Simulation summary

formula	space group	case	functional	remark	result
bare Ag(111) surface	-	recoil ejection of Ag from the surface, kick along the outward normal to the Ag atom, which has 9 Ag-Ag bonds to the surface and is outermost, 0.86 nm² cell at 0 K, one trajectory after a recoil of 3.86 eV	r2SCAN molecular dynamics	-	potential energy gain after 190.77 fs 3.25 eV; potential energy gain after 244.77 fs 3.37 eV
Ru(0001), with a quarter layer of O in hcp hollows (2×2)	-	Si atom (bonded to N and 3 C) of intact adsorbed SiMe3(NEt2), coverage 0.99 per nm²	r2SCAN on r2SCAN+rVV10 geometries	the hole is probably overscreened in this small cell	Bader atomic charge q(Si) in the core-hole final state, hole charge counted 2.14 e; screening electrons gained by the adsorbate with the core hole (Bader count, which overstates charge transfer) 0.33
OH-terminated a-MoO3 (4.1 OH/nm²) as a model for molybdenum native oxide	-	reaction [C2H3O2]* + Hf(NMe2)4 → NMe2* + [C2H3O2]Hf(NMe2)3* (Hf(NMe2)4 = tetrakis(dimethylamido)hafnium) at a full inhibitor layer of acetic acid (bound by AcOH + OH* → C2H3O2* + H2O; 4.1 per nm²), less one molecule per cell,, 1.46 nm² cell	HSE06-D3(BJ)//r2SCAN+rVV10	not checked against measurements; a structure isn't fully relaxed; from a constrained structure, not a true saddle; one patch of a glass that a learned potential made; the reference layer relaxed to a lower form	apparent barrier (transition state vs. separated reactants) -1.36 eV
HfO2 in non-crystalline form	-	one H2 molecule, at one cell's bottleneck, in a ring of 4 Hf and 4 O atoms, centred 1.61 Å from the nearest atom of the undisturbed glass, closest contact H to O 1.82 Å	rev-vdW-DF2 on r2SCAN+rVV10 geometries	not checked against measurements; a learned potential made the glass; for the intact gas, which may also react with the glass	permeation barrier (highest point on the lowest-barrier path through the glass, relative to the free gas) 2.01 eV; percolation barrier for diffusion through the glass, measured from the deepest site 1.81 eV
amorphous Al2O3 with 7.2 OH per nm²	-	reaction O-H* + Ru(tmm)(CO)3 → O-Ru(CO)3(tmm·H)* (Ru(tmm)(CO)3 = tricarbonyl(trimethylenemethane)ruthenium) at a full inhibitor layer of acetylacetone (enol) (bound by Hacac + OH* → C5H7O2* + H2O; 3.6 per nm²), less one molecule per cell,, 1.11 nm² cell	r2SCAN+rVV10	an unconfirmed saddle; one patch of a glass that a learned potential made; the slab has a lower form	reacting H···C separation at the transition state 1.44 angstrom; reacting Ru···O separation at the transition state 2.16 angstrom; shortest of 3 reacting O–H distances in the TS geometry 0.96 angstrom; largest of 3 reacting O–H interatomic distances at the saddle point 3.34 angstrom; reacting Ru···C separation at the transition state 3.50 angstrom
Al-substituting Cl at the [001] symmetric tilt Σ5 (310) grain boundary in CsCl-type IrAl	-	solute on the Al site 1.3 Å away from the interface plane, boundary area of 0.85 nm² per solute atom	r2SCAN	not checked against measurements	segregation energy relative to a substitutional site in bulk IrAl (negative = favorable segregation) -1.56 eV
NH3-assisted hydrolysis of the Si–N bond in the silicon nitride cluster model Si(NHSiH3)2F-NHSiH3 in aqueous solution	-	3 further explicit waters, etchant at 1 mol/L, associative path	ωB97M-V/C-PCM//B3LYP-D4	this method missed its lab check; a lower path may exist; ωB97M-V's Si-N barriers are far below those from measured etch rates	free energy of activation ΔG_act (25 °C, max. rise from reactants or any prior minimum) 58.5 kJ/mol; log10 of the pseudo-first-order Eyring rate constant per bond in s⁻¹ at 25 °C and 1 mol/L etchant 2.5
rock salt AlN with Sc on 8.33% of the cation sites	-	stress-free, one quasi-random Al44Sc4N48 cell	r2SCAN	-	cell length a 4.086 angstrom
pair of neutral Sc and Fe atoms in vacuum	-	lowest electronic state found, the interaction energy over the bare nuclei's repulsion	scalar-relativistic r2SCAN	not checked against measurements	screening function φ(0.5 Å) 0.0650; screening function φ(0.6 Å) 0.0404; screening function φ(0.7 Å) 0.0250; screening function φ(0.8 Å) 0.0158; screening function φ(0.9 Å) 0.0102; screening function φ(1 Å) 0.00654
OH-covered SiO2 (0001) surface (α-quartz model) with 9.7 silanediol-type hydroxyls per nm², counted as OH	-	etch step (*O)2Si(OH)2 + SF4(g) → (*O)2SiF(OH) + SF3(OH)(g) (SF4 replacing OH), 1.44 nm² cell	transition-state theory on ωB97M-V//r2SCAN+rVV10 with a CCSD(T) cluster correction	r2SCAN+rVV10 missed its lab check on barriers	base-10 logarithm of the forward rate per unoccupied site in s⁻¹, from the gas at 1 Torr, 25 °C -13.5; base-10 logarithm of the forward rate per unoccupied site in s⁻¹, from the gas at 1 Torr, 250 °C -7.6; base-10 logarithm of the forward rate per unoccupied site in s⁻¹, from the gas at 1 Torr, 600 °C -4.3; log10 of the surface reaction rate constant in s⁻¹ at 25 °C, from the adsorbed state -6.4; log10 of the surface reaction rate constant in s⁻¹ at 250 °C, from the adsorbed state 1.0; log10 of the surface reaction rate constant in s⁻¹ at 600 °C, from the adsorbed state 5.0
wurtzite ZnO	P63mc	interstitial N, net spin 2 μB at charge +1 and 1 μB at charge 0	r2SCAN	this method missed its lab check	charge-state transition level (0/1+) referenced to the VBM 1.14 eV; charge-state transition level (0/1+) under the CBM 0.12 eV
Zn in place of one Pd atom 2.3 Å below the Pd(111) surface	-	-	r2SCAN+rVV10 on rescaled rev-vdW-DF2 geometries	the same calculation in rev-vdW-DF2 missed its lab check on pure metals	energy to replace one palladium atom with zinc using the elemental solids as reservoirs -1.69 eV; energy change on moving the impurity to this site from an equivalent site 4.5 Å below the surface -0.10 eV